Computed values

Task: estimate the B2GP-PLYP-D3(BJ)//ωB97X-D3(BJ) result for gaseous Ru(tBu-dad) (name: (1,4-di-tert-butyl-1,4-diazabutadiene)ruthenium) (remark: not checked against measurements).
Answer: E(neutral) − E(anion) at the anion's equilibrium geometry 0.56 eV

Q: What does ωB97M-V//ωB97X-D3(BJ) give for gaseous SiCl4 (name: silicon tetrachloride) (remark: not checked against measurements)?
A: The E(neutral) − E(anion) at the anion's equilibrium geometry is 2.79 eV.

Task: estimate the CCSD(T)//ωB97X-D3(BJ) result for gaseous GaCl(NH3) (name: amminechlorogallium) (remark: not checked against measurements; the ion is at best metastable).
Answer: vertical detachment energy of the anion (weakly bound fragments) 0.49 eV

Task: estimate the PBE0-D3(BJ)//ωB97X-D3(BJ) result for gaseous MoO(NH2)2 (name: diamidooxomolybdenum) (remark: not checked against measurements).
Answer: E(neutral) − E(anion) at the anion's equilibrium geometry 0.93 eV

Q: What does ωB97M-V//ωB97X-D3(BJ) give for gaseous pyrazine (remark: not checked against measurements; more diffuse functions might bind the anion more; the ion is at best metastable)?
A: The E(neutral) − E(anion) at the anion's equilibrium geometry is 0.08 eV.

Task: estimate the ωB97M-V//ωB97X-D3(BJ) result for gaseous RhCp(CO)(PMe3) (name: carbonyl(cyclopentadienyl)(trimethylphosphine)rhodium) (remark: not checked against measurements; the ion is at best metastable).
Answer: E(neutral) − E(anion) at the anion's equilibrium geometry 0.70 eV

Task: estimate the ωB97M-V//ωB97X-D3(BJ) result for gaseous RhH2Cl (name: chlorodihydridorhodium) (remark: not checked against measurements).
Answer: E(neutral) − E(anion) at the anion's equilibrium geometry 3.24 eV

Q: What does CCSD(T)//ωB97X-D3(BJ) give for gaseous Ta(OH)2 (name: dihydroxotantalum) (remark: not checked against measurements)?
A: The E(neutral) − E(anion) at the anion's equilibrium geometry is 0.65 eV.

Q: What does r2SCAN-D4//ωB97X-D3(BJ) give for gaseous BH(OH2) (name: aquahydridoboron) (remark: not checked against measurements; more diffuse functions might bind the anion more)?
A: The vertical detachment energy of the anion (weakly bound fragments) is 0.25 eV.

Task: estimate the PBE0-D3(BJ)//ωB97X-D3(BJ) result for gaseous GaMe3(SMe2) (name: (dimethyl sulfide)trimethylgallium) (remark: not checked against measurements; not a one-electron transition, so may not be a spectrum's first strong band).
Answer: vertical detachment energy of the anion (weakly bound fragments) 3.15 eV

Q: What does ωB97M-V//ωB97X-D3(BJ) give for gaseous HOI (name: hypoiodous acid) (remark: not checked against measurements; spin-contaminated)?
A: The E(neutral) − E(anion) at the anion's equilibrium geometry is 2.93 eV.

Task: estimate the PBE0-D3(BJ)//ωB97X-D3(BJ) result for gaseous FeH2(CO)4 (name: tetracarbonyldihydridoiron) (remark: not checked against measurements; the double hybrid and the other functionals disagree).
Answer: anion VDE (rearranged anion structure) 2.84 eV

Q: What does CCSD(T)//ωB97X-D3(BJ) give for gaseous RhBr3 (name: rhodium tribromide) (remark: not checked against measurements; a ground state's spin is unsure; not a one-electron transition, so may not be a spectrum's first strong band)?
A: The E(neutral) − E(anion) at the anion's equilibrium geometry is 4.55 eV.

Task: estimate the CCSD(T)//ωB97X-D3(BJ) result for gaseous SiMe3(NCO) (name: (isocyanato)trimethylsilane) (remark: not checked against measurements; the ion is at best metastable).
Answer: E(neutral) − E(anion) at the anion's equilibrium geometry 1.04 eV

Q: What does r2SCAN-D4//ωB97X-D3(BJ) give for gaseous SiF3(NHMe) (name: trifluoro(methylamino)silane) (remark: not checked against measurements; the ion is at best metastable)?
A: The E(neutral) − E(anion) at the anion's equilibrium geometry is 1.79 eV.

Task: estimate the PBE0-D3(BJ)//ωB97X-D3(BJ) result for gaseous MnH(CO)2 (name: dicarbonylhydridomanganese) (remark: not checked against measurements).
Answer: E(neutral) − E(anion) at the anion's equilibrium geometry 1.91 eV

Task: estimate the B2GP-PLYP-D3(BJ)//ωB97X-D3(BJ) result for gaseous CrOF3 (name: trifluorooxochromium) (remark: not checked against measurements; the double hybrid and the other functionals disagree; spin-contaminated; an electronic state is unsure).
Answer: E(neutral) − E(anion) at the anion's equilibrium geometry 5.72 eV

Q: What does B2GP-PLYP-D3(BJ)//ωB97X-D3(BJ) give for gaseous VMe4 (name: tetramethylvanadium) (remark: not checked against measurements; spin-contaminated)?
A: The E(neutral) − E(anion) at the anion's equilibrium geometry is 1.79 eV.

Task: estimate the PBE0-D3(BJ)//ωB97X-D3(BJ) result for gaseous SiPhF3 (name: trifluoro(phenyl)silane) (remark: not checked against measurements; the ion is at best metastable).
Answer: E(neutral) − E(anion) at the anion's equilibrium geometry 0.35 eV

Q: What does PBE0-D3(BJ)//ωB97X-D3(BJ) give for gaseous ZnEt2(NCMe) (name: (acetonitrile)diethylzinc) (remark: not checked against measurements; the ion is at best metastable)?
A: The E(neutral) − E(anion) at the anion's equilibrium geometry is 1.51 eV.

Q: What does r2SCAN-D4//ωB97X-D3(BJ) give for gaseous HfCl(OEt) (name: chloro(ethoxo)hafnium) (remark: not checked against measurements)?
A: The E(neutral) − E(anion) at the anion's equilibrium geometry is 0.89 eV.

Task: estimate the PBE0-D3(BJ)//ωB97X-D3(BJ) result for gaseous Rh(hfac) (name: (hexafluoroacetylacetonato)rhodium) (remark: not checked against measurements).
Answer: E(neutral) − E(anion) at the anion's equilibrium geometry 1.95 eV

Task: estimate the CCSD(T)//ωB97X-D3(BJ) result for gaseous HfF2(NH3) (name: amminedifluorohafnium) (remark: not checked against measurements; spin-contaminated).
Answer: vertical detachment energy of the anion (weakly bound fragments) 1.36 eV

Q: What does ωB97M-V//ωB97X-D3(BJ) give for gaseous P(NH2) (name: amidophosphorus) (remark: not checked against measurements)?
A: The E(neutral) − E(anion) at the anion's equilibrium geometry is 0.65 eV.